Compound  System  Functional  Remark  Result
In2O3 with an amorphous structure  O atom (of a hydroxyl; neighbours In at 2.15 Å (which has 5 O), In at 2.17 Å (5 O), In at 2.52 Å (6 O); H at 0.989 Å; 0.99 Å from the defect) at an O vacancy holding two H (charge +2; as one H on metal and a hydroxyl; the missing O was bonded to 4 In; nearest metals In at 2.0 Å, In at 2.3 Å, In at 2.4 Å, In at 2.9 Å and In at 4.0 Å)  r2SCAN ΔSCF  a learned potential made the glass; without the cell's charged background, about 0.2 eV higher per unit of positive charge  O 1s BE shift vs. mean O BE of the defect-free film 1.49 eV
bixbyite O3Y2  V_Y–Ge_Y pair, charge -2, on the Y site with 6 O at 2.28 Å and the Y site with 6 O at 2.25 to 2.33 Å, atom: O with 1 Ge at 1.80 Å and 2 Y at 2.28 to 2.36 Å, 1.8 Å from the defect  HSE06 ΔSCF on r2SCAN geometries  such values missed their lab check  O 1s BE shift vs. pristine crystal 0.27 eV
a-InZnO (In:Zn = 5:1)  O atom (neighbours In at 2.14 Å (which has 6 O), In at 2.15 Å (7 O), In at 2.19 Å (6 O), In at 2.26 Å (5 O)), no defects, quench #6  r2SCAN ΔSCF  not checked against measurements; a learned potential made the glass  O 1s BE shift vs. mean O BE of the defect-free film 0.00 eV
a-InZnO (In:Zn = 1:2)  O atom (neighbours In at 2.08 Å (which has 5 O), In at 2.15 Å (6 O), In at 2.16 Å (6 O); 2.51 Å from the defect) at interstitial H (charge -1; as H on metal; nearest metals In at 1.9 Å, Zn at 2.0 Å, In at 2.2 Å, In at 3.2 Å and In at 3.2 Å)  LAK ΔSCF on r2SCAN geometries  not checked against measurements; a learned potential made the glass; usually not the lowest form at this charge; without the cell's charged background, about 0.2 eV higher per unit of positive charge  O 1s BE shift vs. mean O BE of the defect-free film -1.08 eV
amorphous Al2O3/amorphous SiO2 heterostructure  O atom (bonded to 1 H at 0.98 Å and 2 Al at 1.80 to 1.81 Å; bonded to the added H; 0.5 Å into the amorphous SiO2 from the interface) at interstitial H (charge +1; 1.5 Å into the amorphous SiO2 from the interface) in a stack  r2SCAN ΔSCF on HSE06 geometries  atoms' shifts narrowly missed their lab check; one small model of the interface; includes a wider rearrangement of the stack  ΔBE (O 1s, same atom, with defect minus without) 1.87 eV
amorphous HfO2/amorphous SiO2 heterostructure  O atom (bonded to 3 Hf at 2.00 to 2.29 Å; 2.4 Å from the defect's centre; 1.7 Å into the amorphous HfO2 from the interface) at interstitial H (charge -1; 0.4 Å into the amorphous SiO2 from the interface) in a stack  HSE06 ΔSCF  atoms' shifts narrowly missed their lab check; one small model of the interface; includes a wider rearrangement of the stack; not converged with the cell's size  ΔBE (O 1s, same atom, with defect minus without) -1.56 eV
α-cristobalite SiO2(101) with 4.9 Q³ silanols/nm²  O atom (in a molecule with no bond to the surface; bonded to B and C; accepting an H bond from O; one of 3 alike) of intact adsorbed B(OMe)3, coverage = 0.61/nm2  HSE06 ΔSCF on r2SCAN+rVV10 geometries  not checked against measurements  core-level O 1s binding-energy shift (relative to O bonded to B and C in gaseous B(OMe)3) 0.71 eV
amorphous oxide with a metal composition of In:Ga:Zn = 10:1:1  O atom (neighbours In at 2.03 Å (which has 5 O), In at 2.03 Å (6 O), In at 2.12 Å (5 O); 3.04 Å from the defect) at interstitial H (charge -1; as H on metal; nearest metals In at 1.7 Å, Zn at 2.2 Å, Ga at 3.0 Å, In at 3.1 Å and In at 3.5 Å)  LAK ΔSCF on r2SCAN geometries  not checked against measurements; a learned potential made the glass; usually not the lowest form at this charge; includes a lasting rearrangement of the glass; without the cell's charged background, about 0.2 eV higher per unit of positive charge  O 1s BE shift vs. mean O BE of the defect-free film -0.45 eV
(110) surface of molybdenum with a 2×1 superstructure of oxygen in threefold hollows at half-monolayer coverage  O atom (in ClMoO2; bonded to Mo, and to 2 Mo of the surface) of the adsorbed product of the step MoO2Cl2 → MoO2Cl* + Cl*, coverage = 0.89/nm2  PBEsol ΔSCF on r2SCAN+rVV10 geometries  not checked against measurements; the product may have lower forms  O 1s binding energy shift relative to O bonded to Mo in gas-phase MoO2Cl2 (work function of the adsorbate-free surface added) -2.61 eV
a-InZnO (In:Zn = 1:3)  O atom (neighbours Zn at 1.96 Å (which has 4 O), Zn at 2.01 Å (4 O), Zn at 2.03 Å (4 O), In at 2.14 Å (5 O)), no defects, quench #7  LAK ΔSCF on r2SCAN geometries  not checked against measurements; a learned potential made the glass  O 1s BE shift vs. mean O BE of the defect-free film 0.51 eV
Ru(0001) surface with a 1/4 ML p(2×2) oxygen adlayer in hcp hollow sites  O atom (bonded to C and Hf; one of 2 alike) of intact adsorbed Hf(OtBu)4, coverage = 0.57/nm2  r2SCAN ΔSCF on r2SCAN+rVV10 geometries  not checked against measurements; a bond of the surface opens  core-level O 1s binding-energy shift (relative to O bonded to C and Hf in gaseous Hf(OtBu)4, after adding the adsorbate-free surface's work function) -0.54 eV; initial-state part of the O 1s shift (relative to O bonded to C and Hf in gaseous Hf(OtBu)4, after adding the adsorbate-free surface's work function) 1.08 eV; final-state (screening) part of the O 1s shift (relative to O bonded to C and Hf in gaseous Hf(OtBu)4, after adding the adsorbate-free surface's work function) -1.62 eV
bare W(110)  O atom (in C4H10O2P; bonded to H and P, and to W of the surface) of reacted BuPO3H2 (split into C4H10O2P (on W) and OH (on W)), coverage 0.67 per nm²  RPBE ΔSCF on r2SCAN+rVV10 geometries  not checked against measurements; other products may be lower  core-level O 1s binding-energy shift (relative to O bonded to H and P in gaseous BuPO3H2, after adding the adsorbate-free surface's work function) -1.65 eV
SiO2 on (1-100) 4H-SiC  O atom (bonded to 1 C at 1.56 Å and 2 Si at 1.71 to 1.76 Å; 1.8 Å from the defect's centre; 0.8 Å into the amorphous SiO2 from the interface) at a Si dangling bond (backed by three C) (charge +1; 0.6 Å into the 4H-SiC from the interface) in a stack  r2SCAN ΔSCF on HSE06 geometries  atoms' shifts narrowly missed their lab check; one small model of the interface  E_B − ⟨E_B⟩ for O 1s (average taken inside the amorphous SiO2 without the defect) 1.93 eV
amorphous oxide with a metal composition of In:Ga:Zn = 1:1:4  O atom (neighbours Zn at 1.94 Å (which has 5 O), Zn at 2.02 Å (4 O), In at 2.08 Å (5 O), Zn at 2.19 Å (4 O); 2.21 Å from the defect) at an O vacancy with one H 4.2 Å away (charge -1; as H on metal; the missing O was bonded to 1 In and 3 Zn; the metals nearest to the vacant site are Ga at 1.5 Å, In at 1.8 Å, Zn at 2.5 Å, Zn at 2.6 Å and Zn at 3.3 Å)  HSE06 ΔSCF on r2SCAN geometries  not checked against measurements; a learned potential made the glass; metals trap two of the electrons, and in HSE06 such forms are almost never as stable as charge +1; without the cell's charged background, about 0.2 eV higher per unit of positive charge  O 1s BE shift vs. mean O BE of the defect-free film -1.47 eV
a-InZnO (In:Zn = 1:1)  random atom, pristine structure  HSE06 ΔSCF on r2SCAN geometries  not checked against measurements; a learned potential made the glass  ΔE_B(O 1s) averaged over the 13 sites with a first coordination shell of 3 In and 1 Zn, measured from the mean O value in the film without defects -0.04 eV; O 1s XPS binding-energy shift from the element's average in the defect-free film (mean over the 6 sites 4-fold coordinated by In) -0.09 eV; ΔE_B(O 1s) averaged over the 8 sites with a first coordination shell of 1 In and 3 Zn, measured from the mean O value in the film without defects -0.05 eV; ΔE_B(Zn 2p) relative to the Zn average in the defect-free film (mean of 14 sites) 0.04 eV; Zn 2p binding energy minus its mean over Zn atoms in the defect-free film, lowest of 14 sites -0.32 eV; Zn 2p core-level binding energy shift relative to the Zn average in the defect-free film (maximum over 14 sites) 0.41 eV
amorphous Al2O3/amorphous InGaZnO4 heterostructure  O atom (bonded to 2 Ga at 1.89 to 1.97 Å and 1 Zn at 2.03 Å; 2.3 Å from the defect's centre; 2.3 Å into the amorphous InGaZnO4 from the interface) at N on O's site with added H (charge 0; 0.7 Å into the amorphous InGaZnO4 from the interface) in a stack  PBEsol ΔSCF on HSE06 geometries  atoms' shifts narrowly missed their lab check; one small model of the interface; includes a wider rearrangement of the stack  E_B − ⟨E_B⟩ for O 1s (average taken inside the amorphous InGaZnO4 without the defect) -0.44 eV; initial-state contribution to the O 1s core-level shift relative to the mean line position inside defect-free amorphous InGaZnO4 -0.64 eV; core-hole screening part of the oxygen 1s XPS peak shift from the mean position inside the defect-free amorphous InGaZnO4 layer 0.20 eV
amorphous In-Ga-Zn oxide (In:Ga:Zn = 4:1:1)  O atom (of those within 4 Å) whose 1s level changes most at an O vacancy (charge +2)  r2SCAN ΔSCF  not checked against measurements; a learned potential made the glass; without the cell's charged background, about 0.2 eV higher per unit of positive charge; some sites include a lasting rearrangement of the glass  O 1s XPS binding-energy shift from the element's average in the defect-free film (mean over the 6 sites 4-fold coordinated by In) 0.28 eV; average O 1s chemical shift for oxygen bonded to 1 In, 1 Ga and 1 Zn (4 sites, relative to the mean oxygen binding energy in the defect-free film) 0.23 eV
a-GaZnO (Ga:Zn = 1:2)  O atom (neighbours Ga at 1.89 Å (which has 4 O), Zn at 1.99 Å (4 O), Zn at 2.00 Å (4 O), Zn at 2.05 Å (4 O); 3.89 Å from the defect) at an O vacancy holding one H (charge +1; as H on metal; the missing O was bonded to 1 Ga and 3 Zn; nearest metals Ga at 1.8 Å, Zn at 2.3 Å, Zn at 2.4 Å, Zn at 2.5 Å and Zn at 3.6 Å)  r2SCAN ΔSCF  not checked against measurements; a learned potential made the glass; without the cell's charged background, about 0.2 eV higher per unit of positive charge  O 1s BE shift vs. mean O BE of the defect-free film -0.08 eV
amorphous ZrO2/amorphous Al2O3 heterostructure  O atom (bonded to 3 Al at 1.77 to 1.84 Å; 2.6 Å from the defect's centre; 3.8 Å into the amorphous Al2O3 from the other interface) at an O vacancy (charge +2; 5.2 Å into the amorphous Al2O3 from the interface) in a stack  HSE06 ΔSCF  atoms' shifts narrowly missed their lab check; one small model of the interface; includes a wider rearrangement of the stack; includes this model's interface dipole  E_B − ⟨E_B⟩ for O 1s (average taken inside the amorphous ZrO2 without the defect) 1.32 eV
amorphous Al2O3/amorphous InGaZn4O7 heterostructure  O atom (bonded to 1 H at 1.00 Å, 1 Al at 1.91 Å and 2 Zn at 2.02 Å; bonded to the added H; 0.5 Å into the amorphous InGaZn4O7 from the interface) at W on Zn's site with added H (charge +5; 1.9 Å into the amorphous InGaZn4O7 from the interface) in a stack  r2SCAN ΔSCF on HSE06 geometries  atoms' shifts narrowly missed their lab check; one small model of the interface; includes a wider rearrangement of the stack; an unsure alignment  ΔBE (O 1s, same atom, with defect minus without) 1.81 eV
amorphous HfO2 layer between (001)-oriented TaN electrodes with an additional 4.8 oxygen atoms per square nanometre  O atom (bonded to 1 Hf at 1.98 Å and 3 Ta at 2.06 to 2.49 Å; 1.1 Å from the defect's centre; 1.2 Å outside the electrode's outer plane) at an N vacancy (0.3 Å outside the electrode's outer plane) in a stack  PBEsol ΔSCF on r2SCAN geometries  atoms' shifts narrowly missed their lab check; one small model of the interface; the stack has a lower, rebuilt form; includes a wider rearrangement of the stack; atoms move off their sites; the shift's zero is unsure by a few tenths of an eV  O 1s CLS vs. the mean BE 3–5.5 Å from the metal in defect-free a-HfO2 0.35 eV; initial-state contribution to the O 1s core-level shift relative to the average line 3 to 5.5 Å from the metal in defect-free amorphous HfO2 0.98 eV; O 1s core-level shift due to final-state effects, taking as reference the mean line 3 to 5.5 Å from the metal in the defect-free amorphous HfO2 layer -0.63 eV
Si(001) with an overlayer of HfO2  O atom (bonded to 2 Si at 1.72 to 1.77 Å and 1 Hf at 2.49 Å; 2.3 Å from the defect's centre; 0.6 Å into the amorphous HfO2 from the interface) at an O vacancy (charge 0; 1.0 Å into the amorphous HfO2 from the interface) in a stack  HSE06 ΔSCF  atoms' shifts narrowly missed their lab check; one small model of the interface  ΔBE (O 1s, same atom, with defect minus without) -0.06 eV
Si(001) with an overlayer of Si4O5N2  O atom (bonded to 2 Si at 1.63 to 1.64 Å with an angle of 130°; 0.2 Å from the defect's centre; 3.2 Å into the amorphous Si4O5N2 from the interface) at an N vacancy (charge 0; spin moment 1 μB; 3.0 Å into the amorphous Si4O5N2 from the interface) in a stack  PBEsol ΔSCF on HSE06 geometries  atoms' shifts narrowly missed their lab check; one small model of the interface; the mean of any spin-split line; atoms move off their sites  ΔBE (O 1s, same atom, with defect minus without) 0.25 eV
amorphous oxide with a metal composition of In:Ga:Zn = 1:1:2  O atom (neighbours Ga at 1.83 Å (which has 4 O), Ga at 1.85 Å (4 O), Zn at 2.14 Å (4 O); 3.19 Å from the defect) at an O vacancy (charge 0; the missing O was bonded to 1 In and 2 Zn; nearest metals Zn at 1.9 Å, Zn at 2.0 Å, Ga at 2.7 Å, In at 2.7 Å and Zn at 3.5 Å)  r2SCAN ΔSCF  not checked against measurements; a learned potential made the glass  O 1s BE shift vs. mean O BE of the defect-free film 0.35 eV
amorphous Al2O3/amorphous InGa3Zn2O8 heterostructure  O atom (bonded to 3 Al at 1.79 to 1.97 Å; 3.6 Å from the defect's centre; 2.5 Å into the amorphous Al2O3 from the interface) at an O vacancy with added 2 H (charge +2; 0.1 Å into the amorphous Al2O3 from the interface) in a stack  HSE06 ΔSCF  atoms' shifts narrowly missed their lab check; one small model of the interface; includes a wider rearrangement of the stack  ΔBE (O 1s, same atom, with defect minus without) 0.46 eV
amorphous HfO2/amorphous In3GaZn2O8 heterostructure  O atom (bonded to 2 In at 2.15 to 2.17 Å and 2 Hf at 2.22 to 2.33 Å; 4.5 Å from the defect's centre; 0.8 Å into the amorphous In3GaZn2O8 from the interface) at an O vacancy (charge +2; 0.1 Å into the amorphous HfO2 from the interface) in a stack  HSE06 ΔSCF  atoms' shifts narrowly missed their lab check; one small model of the interface; includes a wider rearrangement of the stack; atoms move off their sites  E_B − ⟨E_B⟩ for O 1s (average taken inside the amorphous In3GaZn2O8 without the defect) 0.28 eV
o-phase Hf0.5Zr0.5O2(100) on an amorphous SiO2 layer  O atom (bonded to 2 Si at 1.62 Å with an angle of 116°; 3.7 Å from the defect's centre; 1.7 Å into the amorphous SiO2 from the interface) at an O vacancy (charge +2; 0.6 Å into the amorphous SiO2 from the interface) in a stack  r2SCAN ΔSCF on HSE06 geometries  atoms' shifts narrowly missed their lab check; one small model of the interface; the alloy is an ordered stand-in; includes a wider rearrangement of the stack; atoms move off their sites  ΔBE (O 1s, same atom, with defect minus without) 2.38 eV
amorphous oxide with a metal composition of In:Ga:Zn = 2:3:1  O atom (of a hydroxyl; neighbours Ga at 1.87 Å (which has 4 O), In at 2.26 Å (5 O), In at 2.45 Å (5 O); H at 1.032 Å; 1.03 Å from the defect) at interstitial H (charge -1; as a hydroxyl; nearest metals Ga at 2.3 Å, Ga at 2.4 Å, In at 2.7 Å, In at 2.8 Å and In at 3.0 Å)  r2SCAN ΔSCF  a learned potential made the glass; metals trap two of the electrons, and in HSE06 such forms are almost never as stable as charge +1; includes a lasting rearrangement of the glass; without the cell's charged background, about 0.2 eV higher per unit of positive charge  O 1s BE shift vs. mean O BE of the defect-free film 1.36 eV
a-GaZnO (Ga:Zn = 1:1)  O atom (neighbours Ga at 1.83 Å (which has 4 O), Zn at 1.95 Å (4 O), Zn at 1.96 Å (4 O); 3.17 Å from the defect) at an O vacancy holding one H (charge -1; as H on metal; the missing O was bonded to 2 Ga and 1 Zn; nearest metals Ga at 1.8 Å, Ga at 1.8 Å, Zn at 2.4 Å, Zn at 3.0 Å and Zn at 3.3 Å)  r2SCAN ΔSCF  not checked against measurements; a learned potential made the glass; metals trap two of the electrons; without the cell's charged background, about 0.2 eV higher per unit of positive charge  O 1s BE shift vs. mean O BE of the defect-free film -0.55 eV
a-GaZnO (Ga:Zn = 5:1)  O atom (neighbours Ga at 1.84 Å (which has 4 O), Ga at 1.95 Å (4 O), Ga at 2.09 Å (4 O); 1.99 Å from the defect) at an O vacancy (charge +2; the missing O was bonded to 3 Ga; nearest metals Ga at 1.7 Å, Ga at 2.4 Å, Ga at 2.7 Å, Ga at 2.9 Å and Ga at 3.2 Å)  LAK ΔSCF on r2SCAN geometries  not checked against measurements; a learned potential made the glass; without the cell's charged background, about 0.2 eV higher per unit of positive charge  O 1s BE shift vs. mean O BE of the defect-free film 0.56 eV
baddeleyite (O2Zr)  H_i–La_Zr pair, charge 0, atom: O with 2 Zr at 1.99 to 2.10 Å and 1 La at 2.25 Å, 2.3 Å from the defect  HSE06 ΔSCF on r2SCAN geometries  such values missed their lab check  O 1s core-level shift relative to the same site in the perfect crystal -0.36 eV; O 1s core-level shift with respect to the site-averaged pristine bulk value -0.61 eV
a-InGaO (In:Ga = 3:1)  hydroxyl's O at an O vacancy holding two H (charge +2)  HSE06 ΔSCF on r2SCAN geometries  a learned potential made the glass; without the cell's charged background, about 0.2 eV higher per unit of positive charge; some sites include a lasting rearrangement of the glass  ΔE_B(O 1s) relative to the O average in the defect-free film (mean of 8 sites) 1.70 eV; O 1s binding energy minus its mean over O atoms in the defect-free film, lowest of 8 sites 1.14 eV; O 1s core-level binding energy shift relative to the O average in the defect-free film (maximum over 8 sites) 2.42 eV; ΔE_B(O 1s) averaged over the 4 sites with a first coordination shell of 2 In and 1 Ga, measured from the mean O value in the film without defects 1.79 eV; O 1s XPS binding-energy shift from the element's average in the defect-free film (mean over the 3 sites 3-fold coordinated by In) 1.57 eV